Calculated properties

## bare hexagonal La2O3(0001), ordered monolayer of the thiol C6H6S (R-SH → RS* + H*, R = phenyl, H* on a surface anion), 3.74 molecules per nm², 2 per cell
rev-vdW-DF2 results
remark: this kind of calculation missed its lab check; includes a rearrangement of the surface
adlayer thickness from the outermost atom of the uncoated surface to that of the adsorbates, disregarding hydrogen: 5.6 angstrom

## bare α-Al2O3(1-102), ordered monolayer of the carboxylic acid C13H26O2 (R-COOH → RCOO* + H*, R = dodecyl, H* on a surface anion), 4.11 molecules per nm², 1 per cell
rev-vdW-DF2 results
remark: this kind of calculation missed its lab check
adlayer thickness from the outermost atom of the uncoated surface to that of the adsorbates, disregarding hydrogen: 12.8 angstrom

## (100) face of bare copper, ordered monolayer of the thiol C6HF5S (R-SH → RS* + ½ H2, R = pentafluorophenyl), molecules packed at 3.94 per nm², 2 to a cell
rev-vdW-DF2 results
remark: this kind of calculation missed its lab check; without the metal adatoms that real thiolates bind
adlayer thickness from the outermost atom of the uncoated surface to that of the adsorbates, disregarding hydrogen: 7.4 angstrom

## (111) face of bare aluminum, ordered monolayer of the carboxylic acid C8H8O2 (R-COOH → RCOO* + ½ H2, R = benzyl), molecules packed at 3.63 per nm², 1 to a cell
rev-vdW-DF2 results
remark: this kind of calculation missed its lab check
adlayer thickness from the outermost atom of the uncoated surface to that of the adsorbates, disregarding hydrogen: 6.5 angstrom

## (111) face of bare gold, ordered monolayer of the alcohol C4H10O (R-OH → RO* + ½ H2, R = butyl), molecules packed at 4.58 per nm², 1 to a cell
rev-vdW-DF2 results
remark: this kind of calculation missed its lab check; without the herringbone reconstruction
adlayer thickness from the outermost atom of the uncoated surface to that of the adsorbates, disregarding hydrogen: 5.6 angstrom

## pristine (10-10) face of AlN, ordered monolayer of the alcohol C8H18O (R-OH → RO* + H*, R = octyl, H* on a surface anion), molecules packed at 2.59 per nm², 2 to a cell
rev-vdW-DF2 results
remark: this kind of calculation missed its lab check
adlayer thickness from the outermost atom of the uncoated surface to that of the adsorbates, disregarding hydrogen: 6.0 angstrom

## pristine (110) face of NiAl, ordered monolayer of the sulfonic acid C8H18O3S (R-SO3H → RSO3* + ½ H2, R = octyl), molecules packed at 3.46 per nm², 2 to a cell
rev-vdW-DF2 results
remark: this kind of calculation missed its lab check
adlayer thickness from the outermost atom of the uncoated surface to that of the adsorbates, disregarding hydrogen: 9.8 angstrom

## (111) face of bare rhodium, ordered monolayer of the alkyne C20H38 (R-C≡CH → RCC* + ½ H2, R = octadecyl), molecules packed at 4.02 per nm², 1 to a cell
rev-vdW-DF2 results
remark: this kind of calculation missed its lab check
adlayer thickness from the outermost atom of the uncoated surface to that of the adsorbates, disregarding hydrogen: 17.8 angstrom